Computed values

Cd substituting for Mn (CdMn) (next to 4 Br and 2 S) in MnBiS2Br [C2/m] (site fraction 1/6) was studied in r²SCAN (remark: not the ground state), where its total spin moment per cell equals 25 μ_B and its largest atomic spin magnetic moment equals 4.556 μ_B.
A neutral vacancy on the I sublattice (VI) (next to 3 In, 1 Rb and 2 Tl) in RbTlIn2I4 [P2/m] (32-atom simulation cell) was studied in r²SCAN, where its total spin moment per cell equals 1 μ_B and its largest atomic spin magnetic moment equals 0.147 μ_B.